{"compound": "Mg on Ga's site with added H near the interface of SiO2 on the polar faces of GaN", "system": "at a depth of 3.5 Å in GaN, measured from interface 1 between its Ga face (0001) and SiO₂", "method": "hybrid DFT (HSE06)", "remark": "one site in one model; not checked against measurements", "E_bind(H) referenced to H interstitial 4.8 Å deep in GaN, EF at valence-band maximum of GaN, positive for binding [eV]": 1.07, "E_bind(H) w.r.t. H_i 4.8 Å into GaN, positive if bound, EF = E_midgap of GaN [eV]": 1.07, "energy to release H into an interstitial site 4.8 Å into GaN, Fermi level at the GaN conduction-band minimum [eV]": 0.32}